Computed values

PBE predicts that Cr3Si (Pm-3n) has a near-Fermi-level density of states (DOS, window half-width ≈ 0.4 eV) of 0.701 states/eV per atom.